OH-terminated m-HfO₂(-111) (terminal OH: 2.3 nm⁻², bridging OH: 2.3 nm⁻²), surface Hf atom (bonded to 6 O, and to N of the adsorbate; 1.5 Å below the adsorbate-free surface's top heavy atom) beside intact adsorbed HNEt2, 0.76 nm⁻² coverage by HSE06 ΔSCF on r2SCAN+rVV10 geometries (remark: its lab check passed, but had no case like this; less sure for a transition metal in a compound) -> core-level Hf 4f7/2 binding-energy shift (relative to the substrate's own line) 0.19 eV